We ran HSE06 on the point defect Ir<sub>i</sub> in α-Al<sub>2</sub>O<sub>3</sub> (charge +2, spin 1/2, about Ci symmetry) and found that its spin population summed over all Al atoms is 0.00 electrons, its spin population summed over all Ir atoms is 0.66 electrons and its spin population summed over all O atoms is 0.34 electrons.